Computed values

According to r²SCAN+rVV10, monoclinic IrAlCl₆ (C2/m) has an average Ir-site bond length (6 nearest neighbors) of 2.353 angstrom.